PtAl2Te4 in I4/m; HSE06+D3; E_form -0.43 eV/atom